Calculated properties

[PBEsol ΔSCF on r2SCAN+rVV10 geometries] bare, unpassivated amorphous Al2O3, surface Al atom (bonded to 3 O, and to C of the adsorbate; 0.3 Å below the adsorbate-free surface's top heavy atom) beside intact adsorbed CO, adsorbed at a surface density of 0.90 × 10¹⁴ per cm² (remark: one small patch, and a learned potential made the glass): core-level Al 2p3/2 binding-energy shift (relative to the substrate's own line) = -0.18 eV